r2SCAN+rVV10 predicts that CsIr2Sb2 in I4/mmm has a density ρ of 9.26 g/cm³, an energy of cohesion of 4.68 eV atom⁻¹ and a N(EF) of 0.29 per eV per atom.
r2SCAN gives CaSc2Te4 in Pnma a density ρ of 5.05 g/cm³, an E_hull (compound itself excluded from the hull) of 30 meV atom⁻¹ and an energy of cohesion of 4.30 eV atom⁻¹.
r2SCAN predicts that Mg2AsN3 in Cmc21 has a density ρ of 3.83 g/cm³, an E_hull (compound itself excluded from the hull) of -139 meV atom⁻¹ and an energy of cohesion of 4.10 eV atom⁻¹.
r2SCAN predicts that Zr2Se in P63/mmc has a density ρ of 6.60 g/cm³, an E_hull (compound itself excluded from the hull) of 41 meV atom⁻¹, an energy of cohesion of 5.65 eV atom⁻¹ and a N(EF) of 0.47 per eV per atom.
r2SCAN gives CuGePSe in Pca21 a density ρ of 5.04 g/cm³, an E_hull (compound itself excluded from the hull) of 4 meV atom⁻¹ and an energy of cohesion of 3.64 eV atom⁻¹.
r2SCAN predicts that Hf3SiO8 in P-43m has a density ρ of 9.20 g/cm³, an E_hull (compound itself excluded from the hull) of 69 meV atom⁻¹ and an energy of cohesion of 7.43 eV atom⁻¹.
r2SCAN+rVV10 gives La2O2Se in P-3m1 a density ρ of 6.27 g/cm³, an E_hull (compound itself excluded from the hull) of -113 meV atom⁻¹ and an energy of cohesion of 6.80 eV atom⁻¹.
Measurements on AgGaTe2 (I-42d) find a density of 6.05 g/cm³ (chalcopyrite, X-ray) and a cohesive energy of 2.81 eV per atom (mass spectrometry). r2SCAN predicts that chalcopyrite AgGaTe2 has a density ρ of 5.85 g/cm³, an E_hull (compound itself excluded from the hull) of -40 meV atom⁻¹ and an energy of cohesion of 2.90 eV atom⁻¹.
r2SCAN predicts that AcCu2Al5 in Immm has a density ρ of 5.58 g/cm³, an E_hull (compound itself excluded from the hull) of -27 meV atom⁻¹, an energy of cohesion of 4.04 eV atom⁻¹ and a N(EF) of 0.30 per eV per atom.
When Ti5Si4 (tetragonal, P41212) is measured, the density is 4.25 g/cm³. r2SCAN predicts that Ti5Si4 in Pnma has a density ρ of 4.30 g/cm³, an E_hull (compound itself excluded from the hull) of -17 meV atom⁻¹, an energy of cohesion of 5.49 eV atom⁻¹ and a N(EF) of 0.52 per eV per atom.
r2SCAN predicts that Ca3Hg in Pnma has a density ρ of 3.79 g/cm³, an E_hull (compound itself excluded from the hull) of -11 meV atom⁻¹, an energy of cohesion of 2.03 eV atom⁻¹ and a N(EF) of 0.48 per eV per atom.
r2SCAN gives Hf3SiC2 in P63/mmc a density ρ of 11.20 g/cm³, an E_hull (compound itself excluded from the hull) of 58 meV atom⁻¹, an energy of cohesion of 7.45 eV atom⁻¹ and a N(EF) of 0.27 per eV per atom.
r2SCAN+rVV10 predicts that Dy3FeGe3 in C2/m has a density ρ of 8.76 g/cm³, an E_hull (compound itself excluded from the hull) of 37 meV atom⁻¹ and a N(EF) of 0.42 per eV per atom.
r2SCAN predicts that Ni3MnTe4 in P-3m1 has a density ρ of 7.64 g/cm³, an energy of cohesion of 3.51 eV atom⁻¹ and a N(EF) of 0.384 per eV per atom.
r2SCAN predicts that NiAs-type TiSb has a density ρ of 6.39 g/cm³, an E_hull (compound itself excluded from the hull) of -54 meV atom⁻¹, an energy of cohesion of 4.18 eV atom⁻¹ and a N(EF) of 0.77 per eV per atom.
r2SCAN predicts that Sc5Ti3N8 in R-3m has a density ρ of 4.73 g/cm³, an E_hull (compound itself excluded from the hull) of 4 meV atom⁻¹, an energy of cohesion of 6.62 eV atom⁻¹ and a N(EF) of 0.27 per eV per atom.
r2SCAN predicts that NaLa2(CO3)3F in P-6m2 has a density ρ of 4.26 g/cm³, an E_hull (compound itself excluded from the hull) of -6 meV atom⁻¹ and an energy of cohesion of 6.19 eV atom⁻¹.
r2SCAN gives ZrFe6Ga6 in Immm a density ρ of 7.75 g/cm³, an E_hull (compound itself excluded from the hull) of -27 meV atom⁻¹, an energy of cohesion of 4.17 eV atom⁻¹ and a N(EF) of 0.37 per eV per atom.
r2SCAN predicts that Ca2Cu3Ga6 in P-62m has a density ρ of 5.75 g/cm³, an E_hull (compound itself excluded from the hull) of 36 meV atom⁻¹, an energy of cohesion of 3.34 eV atom⁻¹ and a N(EF) of 0.31 per eV per atom.
r2SCAN predicts that Ti5Al2C3 MAX phase has a density ρ of 4.16 g/cm³, an E_hull (compound itself excluded from the hull) of 0 meV atom⁻¹, an energy of cohesion of 6.19 eV atom⁻¹ and a N(EF) of 0.31 per eV per atom.
r2SCAN predicts that Ruddlesden-Popper Ba2ZrO4 in I4/mmm has a density ρ of 6.02 g/cm³, an E_hull (compound itself excluded from the hull) of -9 meV atom⁻¹ and an energy of cohesion of 6.40 eV atom⁻¹.
r2SCAN predicts that CaYNi in Cmcm has a density ρ of 3.82 g/cm³, an E_hull (compound itself excluded from the hull) of 26 meV atom⁻¹, an energy of cohesion of 3.84 eV atom⁻¹ and a N(EF) of 0.71 per eV per atom.
r2SCAN gives NiVTe2 in Pmna a density ρ of 6.57 g/cm³, an E_hull (compound itself excluded from the hull) of 14 meV atom⁻¹, an energy of cohesion of 3.88 eV atom⁻¹ and a N(EF) of 0.18 per eV per atom.
r2SCAN predicts that TaNi in R-3m has a density ρ of 14.26 g/cm³, an E_hull (compound itself excluded from the hull) of 28 meV atom⁻¹, an energy of cohesion of 6.56 eV atom⁻¹ and a N(EF) of 0.80 per eV per atom.
r2SCAN gives Zn2SnS4 in I-42m a density ρ of 3.97 g/cm³, an E_hull (compound itself excluded from the hull) of 42 meV atom⁻¹ and an energy of cohesion of 3.30 eV atom⁻¹.
r2SCAN predicts that Ni2Rh in Cmcm has a density ρ of 10.28 g/cm³, an E_hull (compound itself excluded from the hull) of 8 meV atom⁻¹, an energy of cohesion of 4.91 eV atom⁻¹ and a N(EF) of 0.84 per eV per atom.
r2SCAN+rVV10 gives InGeSe in R-3m a density ρ of 5.41 g/cm³, an E_hull (compound itself excluded from the hull) of 6 meV atom⁻¹ and an energy of cohesion of 3.57 eV atom⁻¹.
r2SCAN gives Sr3Al2Sn2 in Immm a density ρ of 4.12 g/cm³, an E_hull (compound itself excluded from the hull) of -22 meV atom⁻¹, an energy of cohesion of 3.34 eV atom⁻¹ and a N(EF) of 0.28 per eV per atom.
r2SCAN gives Mg3WO6 in P21/c a density ρ of 5.74 g/cm³, an E_hull (compound itself excluded from the hull) of 62 meV atom⁻¹ and an energy of cohesion of 5.73 eV atom⁻¹.
r2SCAN predicts that SrAuIn4 in Cmcm has a density ρ of 8.03 g/cm³, an E_hull (compound itself excluded from the hull) of 12 meV atom⁻¹, an energy of cohesion of 2.94 eV atom⁻¹ and a N(EF) of 0.27 per eV per atom.
r2SCAN+rVV10 predicts that K2Ca(SeO3)2 in R-3m has a density ρ of 3.46 g/cm³, an E_hull (compound itself excluded from the hull) of -6 meV atom⁻¹ and an energy of cohesion of 4.27 eV atom⁻¹.
r2SCAN+rVV10 gives Ca3SbI3 in I4132 a density ρ of 4.07 g/cm³, an E_hull (compound itself excluded from the hull) of -18 meV atom⁻¹ and an energy of cohesion of 3.64 eV atom⁻¹.